Computed values

## LuRbTe2 in No. 194
PBEsol results
formation enthalpy: -1.30 eV/atom

## AlRh7 in No. 225
LDA results
remark: doubtful: it includes the strain energy of another functional's geometry
formation enthalpy: -0.26 eV/atom

## Ti6C in P-31m
r2SCAN+rVV10 results
remark: doubtful: it includes the strain energy of another functional's geometry
formation enthalpy: -0.27 eV/atom

## NaKPdC2 in P3m1
HSE06 results
formation enthalpy: -0.03 eV/atom

## CuPt4 in No. 139
RPA@r2SCAN results
formation enthalpy: -0.06 eV/atom

## VZnAgS4 in No. 82
r2SCAN results
formation enthalpy: -0.70 eV/atom

## Rb2TeBr4I2 in No. 12
PBEsol results
formation enthalpy: -1.13 eV/atom

## Ga3AuBa in No. 107
HSE06 results
formation enthalpy: -0.55 eV/atom

## MoCuMn2O6 in No. 146
r2SCAN results
remark: doubtful
formation enthalpy: -1.79 eV/atom

## Nb3ZrCN3 in No. 38
PBEsol results
formation enthalpy: -1.22 eV/atom

## AlPt2MgCd in No. 119
PBEsol results
formation enthalpy: -0.52 eV/atom

## Pd2Nb3Hf3 in No. 71
r2SCAN+SOC results
formation enthalpy: -0.22 eV/atom

## Mo2CoP in Amm2
SCAN+rVV10 results
remark: doubtful: it includes the strain energy of another functional's geometry
formation enthalpy: -0.24 eV/atom

## Al4Ru3Fe in No. 123
r2SCAN results
formation enthalpy: -0.61 eV/atom

## ScYSrTe4 in No. 10
r2SCAN results
formation enthalpy: -1.70 eV/atom

## PtRu5 in No. 189
PBEsol results
formation enthalpy: 0.00 eV/atom

## PtTi2Si2 in No. 127
PBEsol results
formation enthalpy: -0.97 eV/atom

## AlGa2N2P in No. 156
PBEsol results
formation enthalpy: -0.49 eV/atom

## Zn2MgRb2Se4 in No. 12
AM05 results
remark: doubtful: it includes the strain energy of another functional's geometry
formation enthalpy: -0.97 eV/atom

## HgB2C8N8 in P-3m1
optB86b-vdW results
formation enthalpy: 0.33 eV/atom

## ordered CaHf1.5Zr0.5Ir2 in No. 21
LDA results
remark: doubtful: it includes the strain energy of another functional's geometry
formation enthalpy: -0.71 eV/atom

## MoNb5 in No. 65
MACE-MPA-0 (machine-learned potential) results
formation enthalpy: -0.04 eV/atom

## ordered InP0.5As0.25Sb0.25 in No. 156
PET-OMAD-S (machine-learned potential) results
formation enthalpy: -0.13 eV/atom

## AuMgCsS2 in No. 67
r2SCAN+SOC results
formation enthalpy: -1.23 eV/atom

## ordered Cu3In0.5Ga0.5 in No. 187
PET-MAD-S 1.6 (machine-learned potential) results
formation enthalpy: -0.05 eV/atom

## TaGe2 in No. 180
rSCAN results
formation enthalpy: -0.21 eV/atom

## VTiS4 in No. 10
r2SCAN+D3(BJ) results
formation enthalpy: -1.33 eV/atom

## BaLaAgS3 in Cmcm
PBEsol results
formation enthalpy: -1.74 eV/atom

## AlInSe4 in C2/m
r2SCAN+rVV10 results
formation enthalpy: -0.61 eV/atom

## Bi2TmO4Br in No. 123
MACE-MPA-0 (machine-learned potential) results
formation enthalpy: -2.19 eV/atom

## CsCu3Se2 in P-3m1
PBEsol results
formation enthalpy: -0.39 eV/atom

## Zn6S3Se2Te in No. 156
MACE-MPA-0 (machine-learned potential) results
formation enthalpy: -0.69 eV/atom